Simulation summary

- Ru7B3(0001) on CuCl(111)A: r2SCAN+rVV10 shortest distance across 2.19 Å, interface dipole 0.24 eV